DFT results

r²SCAN gives tetragonal Mo-Pt compound MoPt4 (space group I4/mmm) a lattice parameter a of 2.748 Å and a cell parameter along the c axis of 20.17 Å.
r²SCAN gives Mo substituting for Nb in tetragonal hafnium niobium carbide Hf4NbC4 (space group I4/m) (substituted fraction x = 1/4) a lattice parameter a of 7.231 Å, a cell parameter along the c axis of 4.636 Å, an average nearest-neighbor distance at the 4-coordinate dopant site of 2.232 Å and a lattice volume change on a per-atom basis of -0.651 %.
PBEsol predicts that a (11-20)-oriented slab of barium silver silicide Ba2AgSi (with a thickness of about 9 Å, orientation given in the ordered crystal's own axes) has a lattice parameter a of 7.908 Å, a lattice parameter b of 9.012 Å, a mean nearest-neighbor separation of 2.882 Å and a thickness between the outermost atoms of 6.861 Å.
HSE06 gives Au substituting for Li (4-fold site) in Li2O (space group Pnma) (1 in 32) a lattice parameter a of 5.110 Å, a lattice parameter b of 3.198 Å, a cell parameter along the c axis of 6.001 Å and a lattice volume change on a per-atom basis of 8.315 %.
r²SCAN predicts that a substitutional Na impurity in fcc gold (substituted fraction x = 1/27) has a lattice parameter a of 4.124 Å, an average nearest-neighbor distance at the 12-coordinate dopant site of 2.904 Å and a lattice volume change on a per-atom basis of 0.042 %.
r²SCAN gives rhombohedral magnesium mercury zinc telluride MgHg2ZnTe4 (space group R3m) a lattice parameter a of 4.552 Å and a cell parameter along the c axis of 44.54 Å.
r²SCAN predicts that Hf substituting for Zr in tetragonal zirconium manganese iron phosphide ZrMnFeP2 (space group I-4m2) (substituted fraction x = 1/5) has a lattice parameter a of 3.774 Å, a cell parameter along the c axis of 9.002 Å, an average nearest-neighbor distance at the 16-coordinate dopant site of 2.920 Å and a lattice volume change on a per-atom basis of -0.316 %.
r²SCAN predicts that CdZnGeO4 (space group Cm) has a lattice parameter a of 17.03 Å, a lattice parameter b of 3.205 Å and a cell parameter along the c axis of 6.077 Å.
r²SCAN gives HfPd5Al (space group P4/mmm) a lattice parameter a of 4.007 Å and a cell parameter along the c axis of 6.929 Å.
r²SCAN predicts that tetragonal tantalum niobium germanide Ta2NbGe2 (space group P4/mbm) has a lattice parameter a of 6.836 Å, a cell parameter along the c axis of 3.550 Å, a ρ of 12.01 g/cm^3, a mean nearest-neighbor separation of 2.622 Å and a shortest interatomic distance of 2.596 Å.
r²SCAN predicts that trigonal Ta-Mo compound TaMo2 (space group P-3m1) has a lattice parameter a of 4.517 Å and a cell parameter along the c axis of 5.538 Å.
r²SCAN gives B substituting for Si (site 1 of 6) in triclinic SnSi6C4Ge3 (space group P1) (substituted fraction x = 1/18) a lattice parameter a of 3.450 Å, a lattice parameter b of 3.450 Å, a cell parameter along the c axis of 20.59 Å, an average nearest-neighbor distance at the 3-coordinate dopant site of 1.947 Å and a lattice volume change on a per-atom basis of -1.772 %.
r²SCAN gives Y substituting for Ru in hexagonal ruthenium boride Ru2B3 (space group P6_3/mmc) (x_Y = 6.25%) a lattice parameter a of 2.922 Å, a cell parameter along the c axis of 13.05 Å, an average nearest-neighbor distance at the 7-coordinate dopant site of 2.402 Å and a lattice volume change on a per-atom basis of 2.995 %.
r²SCAN predicts that Cl substituting for S (next to 1 Cr and 2 In) in a sheet of indium chromium sulfide InCrS3 (substituted fraction x = 1/12) has a lattice parameter a of 3.728 Å, a lattice parameter b of 6.216 Å, a thickness between the outermost atoms of 7.079 Å, an average nearest-neighbor distance at the 3-coordinate dopant site of 2.780 Å and a ΔA_atom/A_atom of 0.330 %.
r²SCAN+rVV10 predicts that Ga substituting for Cd (next to 1 Se and 5 Te) in tetragonal Cd2SeTe (space group P4/nmm) (x_Ga = 25%) has a lattice parameter a of 4.093 Å, a cell parameter along the c axis of 11.85 Å, an average nearest-neighbor distance at the 6-coordinate dopant site of 2.946 Å and a lattice volume change on a per-atom basis of -2.145 %.
rev-vdW-DF2 predicts that Bi substituting for V in MoVSe3Te (space group P3m1) (1 in 4) has a lattice parameter a of 3.472 Å, a cell parameter along the c axis of 12.98 Å, an average nearest-neighbor distance at the 6-coordinate dopant site of 2.800 Å and a lattice volume change on a per-atom basis of 5.795 %.